Simulation summary

Within ωB97M-V//ωB97X-D3(BJ), the electron-impact fragmentation of TiF2Cl gas into the cation TiF2⁺ and the atomic anion Cl⁻ (remark: not checked against measurements) is found to have a thermochemical threshold energy at 0 K of 9.01 eV.
In adatom on freestanding h-BN monolayer with one missing hexagonal ring (six atoms) was studied in HSE06+rVV10 on r2SCAN+rVV10 geometries (remark: the same calculation in r2SCAN+rVV10 missed its lab check), where its binding energy (at its deepest site, against the free atom, positive if bound) equals 4.23 eV and its energy relative to an adatom on the pristine sheet (at its deepest site) equals -3.92 eV.
one Ru atom on free-standing pristine monolayer 1H-MoS2, at 6% biaxial tension was studied in rev-vdW-DF2 on r2SCAN+rVV10 geometries (remark: not checked against measurements; may not be converged; assumes that the spin changes freely), where its barrier to pass through the sheet from its deepest site equals 1.36 eV.
Within LAK, Td-IrTaTe4 (structure optimized with r2SCAN, axes chosen so that c > b > a) (remark: without dispersion, so weakly bound layers or chains may lie too far apart; its Fermi surface is small, so slight doping could change this greatly) is found to have a ballistic conductance per area (across the (111) plane) of 0.0585 ×10¹⁵ S/m².
A Ga atom (bonded to 4 O; 2.15 Å from the defect) at an O vacancy (charge +2; the missing O was bonded to 1 Ga and 2 Zn; nearest metals Zn at 1.9 Å, Ga at 2.1 Å, Zn at 2.6 Å, Zn at 2.8 Å and Zn at 3.3 Å) in amorphous InGaZnO4 was studied in DFT-r2SCAN (remark: not checked against measurements; a learned potential made the glass; without the cell's charged background, about 0.2 eV higher per unit of positive charge; with the core hole its sign may differ), where its initial-state Ga 1s binding-energy shift (relative to its element's mean in the defect-free film) equals 0.52 eV and its initial-state Ga 1s binding-energy shift (relative to the same atom without the defect) equals 0.66 eV.
the gas-phase dissociative electron attachment e⁻ + AlMe3(SMe2) → AlMe2(SMe2)⁻ + CH3 was studied in PBE0-D3(BJ)//ωB97X-D3(BJ) (remark: not checked against measurements; a ground state's spin is unsure), where its thermochemical threshold energy at 0 K equals 3.16 eV.
NiAs-type NbS (space group P63/mmc, no. 194) (r2SCAN-optimized geometry) was studied in DFT-HSE06 (remark: the lattice has imaginary phonons at 295 K in one or more functionals), where its product ρλ of resistivity and mean free path (constant mean free path, along a) equals 7.33 ×10⁻¹⁶ Ω m², its product ρλ of resistivity and mean free path (constant mean free path, along c) equals 9.32 ×10⁻¹⁶ Ω m² and its product ρλ of resistivity and mean free path (constant mean free path, from the conductivity's mean over directions) equals 7.89 ×10⁻¹⁶ Ω m².
The reaction CH3* + H* → CH4(g) (recombinative desorption) at two neighbouring rebonded atoms at a step's foot (Si-CH3 and Ge-H) on otherwise clean Si(001)-(2×1) with rebonded SB step edges (4.73 nm² simulation cell) was studied in r2SCAN+rVV10 (remark: its electronic state is in doubt; the steps were kept buckled, though a level form with spins is lower in some methods), where its C-H distance at the transition state (a bond that the reaction forms) equals 1.37 Å, its Si-C distance at the transition state (a bond that the reaction breaks) equals 2.12 Å, its Ge-H distance at the transition state (a bond that the reaction breaks) equals 1.97 Å and its lower bound on the transition state's imaginary frequency equals 1216 cm-1.
The reaction SiMe2(C2H4CF3)(NMe2) → SiMe2(C2H4CF3)* + NMe2* (SiMe2(C2H4CF3)(NMe2) = (dimethylamino)dimethyl(3,3,3-trifluoropropyl)silane) on bare Ru(0001) (1.01 nm² cell) was studied in rev-vdW-DF2//r2SCAN+rVV10 (remark: not checked against measurements), where its reaction energy (from the separated reactants to the adsorbed products, with the surface annealed) equals -1.86 eV.
Within scalar-relativistic MP2, an isolated pair of neutral Rb and Rh atoms (lowest electronic state found, relative to the separate atoms) (remark: not checked against measurements; far from CCSD(T), as second order isn't enough) is found to have an interaction energy (1.5 Å apart) of 15.28 eV, an interaction energy (1.6 Å apart) of 8.194 eV, an interaction energy (1.8 Å apart) of 1.002 eV and an interaction energy (2 Å apart) of -1.477 eV.
An O atom (neighbours Ga at 1.80 Å (which has 3 O), Ga at 2.01 Å (5 O), In at 2.11 Å (6 O); 2.75 Å from the defect) at an O vacancy (charge +1; the missing O was bonded to 2 In and 1 Ga; nearest metals Ga at 1.8 Å, In at 2.1 Å, In at 2.4 Å, In at 2.8 Å and Ga at 3.4 Å) in amorphous phase of In-Ga-Zn-O with 2:1:1 cation stoichiometry was studied in DFT-r2SCAN (remark: not checked against measurements; a learned potential made the glass; this form is never the stable one in HSE06), where its isotropic ¹⁷O hyperfine coupling equals -28.0 MHz, its principal ¹⁷O hyperfine value (smallest in size) equals -14.7 MHz, its principal ¹⁷O hyperfine value (middle in size) equals -14.9 MHz and its principal ¹⁷O hyperfine value (largest in size) equals -54.5 MHz.
Within DFT-HSE06, an O vacancy occupied by a single H atom in amorphous In-Ga-Zn-O (In:Ga:Zn = 1:2:1) (mean over 3 sites with 1 In + 2 Ga + 1 Zn around the site) (remark: a learned potential made the glass; not checked against measurements) is found to have a reaction energy per H of filling the vacancy from H2 gas (negative if favourable) (charge 0 when empty and +1 when filled, Fermi level at the conduction band minimum) of -0.08 eV and a reaction energy per H of filling the vacancy from H2 gas (negative if favourable) (charge +2 when empty and +1 when filled, Fermi level at the conduction band minimum) of -0.89 eV.
H2 adsorbed on a full inhibitor layer of trichloro(propyl)silane (bound by Si(nPr)Cl3 + H* → SiC3H7Cl2* + HCl; 2.6 per nm²) on non-crystalline Si3N4 with 4.3 surface NH2 and 4.3 surface NH per square nanometer (1.16 nm² periodic slab model) was studied in rev-vdW-DF2//r2SCAN+rVV10 (remark: r2SCAN+rVV10 missed its lab check on layers' densities and losses; one patch of a glass that a learned potential made; the slab has a lower form), where its molecular adsorption energy (negative if bound) equals -0.05 eV.
Cleavage through a sheet of Be on Cu sites in the (111) plane of Cu (space group Fm-3m) (4.52 Be per nm² or 1 per 4 primitive cells of the plane, neutral cell, cut between atomic planes 2.06 Å apart) was studied in DFT-r2SCAN, where its traction (at a rigid opening of 0.25 Å) equals 19.3 GPa, its traction (at a rigid opening of 0.45 Å) equals 23.1 GPa, its traction (at a rigid opening of 0.49 Å) equals 23.2 GPa, its traction (at a rigid opening of 0.65 Å) equals 22.2 GPa, its traction (at a rigid opening of 0.9 Å) equals 18.5 GPa and its traction (at a rigid opening of 1.4 Å) equals 10.9 GPa.
the process Mo(NH)Br2(a) → Mo(HBr)NBr(a) on a β-Mo2N(001) slab terminated by Mo/N was studied in r2SCAN+rVV10//rev-vdW-DF2 (remark: this method puts whole depositions too far uphill), where its reaction energy (each species adsorbed separately) equals 1.99 eV.
Within r2SCAN+rVV10//rev-vdW-DF2, N5Ta3 (space group Cmcm, no. 63) (remark: not checked against measurements) is found to have a harmonic free energy of formation at 200 °C (from solid Ta and N2 gas at 1 bar) of -1.035 eV/atom, a harmonic free energy of formation at 300 °C (from solid Ta and N2 gas at 1 bar) of -0.978 eV/atom and a harmonic free energy of formation at 400 °C (from solid Ta and N2 gas at 1 bar) of -0.922 eV/atom.